Simulation summary

the RPA on the volume (on PBEsol's orbitals) run on tetragonal RbNa3O2 (#129) finished: equilibrium volume V_0 within the random phase approximation (RPA) = 15.99 A^3/atom
r²SCAN+rVV10 run on tetragonal TlLaMnO4 (#129) finished: formation energy from the elements = -2.41 eV atom⁻¹
hybrid DFT (HSE06) run on triclinic ReTcTe4 (#2) finished: calculated bandgap energy = 0.69 eV
hybrid DFT (HSE06) run on RbPtAs (P21/c) finished: calculated bandgap energy = 0.00 eV
r²SCAN with independent particles and HSE06's gap, at 589 nm run on monoclinic LiBaAsP6 (#11), gap: HSE06, wavelength: 589, thickness: 500 finished: n at 589 nm (for ħω < direct E_g) = 3.13, double refraction at 589 nm (if that is longer than the direct-gap wavelength) = 0.171
r²SCAN+U run on monoclinic Cr3V2O10 (#14) finished: atomic volume = 9.8 A^3/atom
DFT (r2SCAN) run on BaCaIrH5 (P4/nmm) finished: electronic dielectric permittivity ε_el (r2SCAN meta-GGA) = 7.36
r²SCAN+U run on monoclinic Na3Ni3MnO8 (#12) finished: atomic volume = 10.4 A^3/atom
RPBE against the same structure run on LiCuO2 (C2/m), compare: structure finished: ΔE (RPBE) relative to the lower-lying structure in the trial report = 12 meV/atom
hybrid DFT (HSE06) run on trigonal K2Y2ZnO5 (#156) finished: magnetic moment = 0.00 μ_B/atom
r²SCAN+rVV10 run on RbFeN (P4/nmm) finished: atomic volume = 21.4 A^3/atom
r²SCAN+U+rVV10 run on Cs6Fe2Cl5F7 (P4/mmm) finished: atomic volume = 24.2 A^3/atom
r²SCAN+rVV10 run on tetragonal KReO4 (#141) finished: density = 4.29 g/cm3, energy above the convex hull of competing phases = 46 meV/atom, crystal binding energy relative to isolated atoms = 5.40 eV atom⁻¹; vs experiment: KReO4 (tetragonal, I41/a): density = 4.68 g/cm³
r²SCAN+rVV10 run on monoclinic Be2(BH4)F3 (#5) finished: density = 1.54 g/cm3, energy above the convex hull of competing phases = 30 meV/atom, crystal binding energy relative to isolated atoms = 4.24 eV atom⁻¹
DFT (r2SCAN) run on K4Al3Si3O12Cl (P-43n) finished: atomic volume = 17.4 A^3/atom
PBEsol+DMFT at 600 K with a fixed double counting run on cubic NbCo2Au (#225), double counting: fixed, kelvin: 600 finished: minimum of the magnetic-ion character at the VBM and at the CBM (DMFT, 0 if gapless or if the gap is set by a wide band) = 0.0 %